DFT results

| compound | space group | system | theory | remark | result |
|---|---|---|---|---|---|
| Ru (elemental ruthenium) | P63/mmc | chromium on a ruthenium site at a coherent twin boundary (CTB) on (10-11) | PBEsol on r2SCAN geometries | not checked against measurements; this method finds another magnetic state | ΔE_seg (smaller-volume site in the fault plane, negative = segregation favored) -0.271 eV |
| SiC (carborundum) | P63mc | one Ge atom in place of C at a (4,4) stacking fault (quadruple Shockley type) on the (0001) plane, 4H polytype, Zhdanov symbol read towards the Si-terminated face, charge state q = 0 | PBEsol on rescaled r2SCAN geometries (VASP) | not checked against measurements | segregation energy at the site closest to the fault plane (relative to the bulk cubic site, negative if bound) -0.003 eV |
| N in place of one Co atom 0.9 Å below the Co/Si-terminated CoSi(100) surface | - | N relaxes off the site | BEEF-vdW on rescaled rev-vdW-DF2 geometries | the same calculation in rev-vdW-DF2 missed its lab check on pure metals; metastable, as the impurity lies over 1 eV lower away from the site | ΔE_seg (this site minus the equivalent site at 4.3 Å depth) -1.07 eV |
| Ge (germanium) | Fd-3m | sodium interstitial at a coherent twin boundary (CTB) lying on (111), charge state +1 | HSE06 on r2SCAN geometries (VASP) | not checked against measurements | E_seg at the most favorable fault site, negative for attraction to the fault -0.542 eV |
| InP (indium monophosphide) | F-43m | Se substituting for P at the (110) antiphase boundary, after in-plane rigid-body translation from the ideal configuration, in the +1 charge state | PBEsol on r2SCAN geometries | not checked against measurements | ΔE_seg (site adjacent to the fault plane, nearest position, negative = segregation favored) 0.540 eV; E_seg at the most stable site near the fault, negative for binding -0.024 eV |
| Rh | Fm-3m | Re on Rh's site at the intrinsic stacking fault on (111) | RPBE on r2SCAN geometries | not checked against measurements | ΔE_seg (site adjacent to the fault plane, nearest position, negative = segregation favored) -0.111 eV |
| Ir | Fm-3m | Mo on Ir's site at the coherent twin boundary on (111) | PBEsol on r2SCAN geometries | not checked against measurements; the reference site may not be converged | ΔE_seg (site adjacent to the fault plane, nearest position, negative = segregation favored) -0.115 eV; E_seg at the most stable site near the fault, negative for binding -0.119 eV |